Calculated properties

| crystal | space group | case | functional | result |
|---|---|---|---|---|
| IrSiY | Pnma | Hf replacing Y, 25% Hf | DFT (r2SCAN) | electronic DOS in a window of about ±0.4 eV centered on the Fermi energy 0.368 states/eV per atom |
| AuLa2Rh3Sb4 | C222 | Ca replacing La, 1 in 6 | hybrid DFT (HSE06) | electronic DOS in a window of about ±0.4 eV centered on the Fermi energy 0.351 states/eV per atom |
| N3Nb2Zr | R32 | - | HISS | electronic DOS in a window of about ±0.4 eV centered on the Fermi energy 0.252 states/eV per atom |
| Cr3Mo5N8 | P3m1 | - | DFT-PBEsol | electronic DOS in a window of about ±0.4 eV centered on the Fermi energy 0.547 states/eV per atom; polycrystalline shear modulus in the Voigt-Reuss-Hill approximation 234.1 GPa; Hill Young's modulus E_H 581.8 GPa; elastic stiffness c11 649.1 GPa; elastic stiffness c12 209.8 GPa; elastic stiffness c13 216.9 GPa |
| ZrTe | P-6m2 | Ca substituting for Zr, 5.56% Ca | DFT-PBEsol | electronic DOS in a window of about ±0.4 eV centered on the Fermi energy 0.424 states/eV per atom |
| Au4Ba2Ga3Zn | C222 | Al replacing Ga (4-fold site), 1 in 9 | optPBE-vdW | electronic DOS in a window of about ±0.4 eV centered on the Fermi energy 0.537 states/eV per atom |
| NiSi2Sr | R-3m | As replacing Si, 1 in 16 | DFT (r2SCAN) | electronic DOS in a window of about ±0.4 eV centered on the Fermi energy 0.309 states/eV per atom |
| CaCu7O12 | Im-3 | neutral H interstitial, 40-atom cell | DFT-PBEsol | electronic DOS in a window of about ±0.4 eV centered on the Fermi energy 0.493 states/eV per atom |